DFT results

TiCu in P4/nmm by PET-MAD-S 1.6 (machine-learned potential) (remark: without LO-TO splitting) → highest phonon wavenumber at q = 0 (without LO–TO splitting) 305 cm-1
N2VW in #25 by LDA → length of lattice vector a 2.727 Å, unit-cell parameter b 2.782 Å, lattice constant c 4.789 Å, mass per unit volume 12.01 g/cm^3, mean nearest-neighbour (NN) spacing 2.091 Å
In2Mg5 in #12, +3% biaxial strain in the (100) plane by PET-MAD-S 1.6 (machine-learned potential) (remark: doubtful) → strain energy 9.583 meV per atom, mean biaxial stress (tension positive) 2.136 GPa
In2PAs in P-4m2, +1.5% biaxial strain in the (001) plane by GFN1-xTB (tight binding) → strain energy 2.262 meV per atom, mean biaxial stress (tension positive) 0.891 GPa